Simulation summary

zinc-blende InP in F-43m, cubic, Be_In, in the q = -1 charge state | r2SCAN meta-GGA | on-site force constant of Be (in any direction) 5.8 eV/Å²
3C-SiC in F-43m, Be on C's site, charge +4, Be relaxed off the site, like an interstitial beside a vacancy | r2SCAN meta-GGA | on-site force constant of Be (softest direction) 9.1 eV/Å² | on-site force constant of Be (intermediate direction) 12.7 eV/Å² | on-site force constant of Be (stiffest direction) 12.7 eV/Å²
cubic diamond (C), Be_C, in the q = -2 charge state | HSE06 hybrid DFT (remark: from a small supercell, whose images affect the defect strongly) | on-site force constant of Be (in any direction) 33.3 eV/Å²
wurtzite GaN in P6_3mc, hexagonal, Be_Ga, in the q = -1 charge state | r2SCAN meta-GGA | on-site force constant of Be (softest direction) 9.3 eV/Å² | on-site force constant of Be (intermediate direction) 9.5 eV/Å² | on-site force constant of Be (stiffest direction) 9.5 eV/Å²